Within PBEsol + Landauer transport, Mn replacing Ni at a (011) twin boundary in NiSi (MnP-type) (areal solute density 1.51 atoms/nm²) (remark: the same calculation in r2SCAN missed its lab check on pure metals' clean boundaries; what a magnetic solute adds depends strongly on the functional; the functionals differ on the solute's moment; may not be converged) is found to have a spin-up resistance-area product of 3.95 fΩ m² and a specific resistance for spin-down electrons of 3.68 fΩ m².

Within rev-vdW-DF2, the reaction MoCp2Cl2* → MoCpCl2* + (Cp)* on Mo(110) precovered with 3.4 C2H5 per nm² (simulation cell of 1.75 nm² in the surface plane) (remark: this method missed its lab check on clean surfaces' barriers; any barrier to entering the layer is left out; only an estimate, as no saddle converged) is found to have a transition-state energy relative to the gas-phase reactant of -1.48 eV.

Within DD-PBE0 on r²SCAN geometries, an Ir atom dissolved interstitially in amorphous Si₂N₂O (EF halfway between the valence and conduction band edges) (remark: not checked against measurements; a learned potential made the glass; no lower charge was tried; the guest binds to a flaw of the glass in some cells) is found to have an energetically favored charge state of -1 e.

Mg/Zr co-doped rocksalt Al₀.₇₅Sc₀.₂₅N with 4.17% Mg and 4.17% Zr on the cation sites (stress-free, Al₃₂Sc₁₂Zr₂Mg₂N₄₈ SQS supercell, one configuration) was studied in r2SCAN (remark: the same calculation in r2SCAN+rVV10 missed its lab check), where its total energy relative to the wurtzite structure equals 170.3 meV per formula unit.

the first transition state in the aqueous cleavage of the In-O bond of In(OH)2(H2O)-OSn(OH)3 (a cluster model of an oxide of In, Ga, Zn or Sn, such as IGZO or ITO) by oxalic acid (3 further explicit waters, etchant at 1 mol/L, a path on which the metal first binds the new group; at this point: In-O forms) was studied in B3LYP-D4/C-PCM, where its imaginary frequency (absolute value) equals 101 cm⁻¹ and its angle θ between the incipient bond and the bond to the leaving group (LG) equals 90 degrees.

Within r²SCAN+rVV10, an F atom (bonded to 2 Cu of the surface; F-surface Cu 2.01 Å) of reacted SF6 (split into F3S (with no bond to the surface) and 3 × F (on Cu)) on pristine copper (100) substrate (surface coverage 0.99 nm⁻²) (remark: other products may be lower) is found to have a height relative to the topmost heavy atom of the surface before adsorption of 1.6 Å.

Within ωB97M-V/SMD//B3LYP-D4 with no outer waters, [Pd(CH₂N₅)(CH₃N₅)(OH)(H₂O)](aq) (square planar, singlet, ligand bound by 2 ring N, protonated at ring N; ligand, in any protonation state: 5-aminotetrazolate) is found to have a lowest Wiberg bond order from Pd to the ligand's ring N of 0.34, a highest Wiberg bond order from Pd to the ligand's ring N of 0.40, a WBI(Pd–OH) of 0.50 and a Wiberg bond index for Pd–O(aqua) of 0.24.

Within LAK on r²SCAN geometries, an O atom (bonded to 3 Ga at 1.84 to 2.03 Å) in amorphous Ga2O3 (defect-free, quenched sample 7) (remark: such values missed their lab check; a learned potential made the glass) is found to have a ¹⁷O quadrupolar coupling constant C_Q of 5.07 MHz.

Within rev-vdW-DF2, the band of the symmetric Hf-Cl stretch of Cl bonded to Hf (one mode per cell) at the reacting site after the step HfCl3* → HfCl2* + Cl* (earlier: HfCl4 dissociates at its bond to Cl) on clean silicon (100) surface with p(2×2) dimer buckling (lateral cell size 1.2 nm²) (remark: not checked against measurements; the product may have lower forms) is found to have an IR intensity per cell from the dynamic dipole normal to the surface of 7.4 km/mol.

aqueous HF–HCl etching of the Si-O bond of Si(OH)₂-O in the ring cluster Si(OH)₂O(SiH₂O)₂ (model of strained SiO₂) (3 additional explicit water molecules, 1 M preassociated etchant, alternative associative pathway, not the lowest path found) was studied in r²SCAN-D4/SMD//B3LYP-D4 (remark: this method missed its lab check), where its ΔG‡ at 25 °C (maximum rise in G from the reactants or any prior minimum) equals 59.8 kJ/mol.

Within TASK, a Ga vacancy near the interface of HfO2 on GaAs(110) (5.0 Å into the GaAs from interface 2, the lower (110) face of GaAs against HfO2, at a site bonded to 4 As) (remark: one site in one model; one charge is only metastable; the defect moves or rebonds away from this site; a broken-symmetry spin state; the same calculation in HSE06 missed its lab check) is found to have a defect transition level (0/-1) above EV of GaAs of -0.16 eV.

Within optB86b-vdW on r²SCAN geometries, dissolved Pd in NbSi2 (P6222) (rich limits set by the pure elements or spontaneous vacancies, ignoring other compounds) (remark: not checked against measurements) is found to have an equilibrium activation energy for diffusion by the interstitial mechanism, relative to its most stable site (Nb-rich limit) of 3.62 eV and an equilibrium activation energy for diffusion by the interstitial mechanism, relative to its most stable site (Si-rich limit) of 3.58 eV.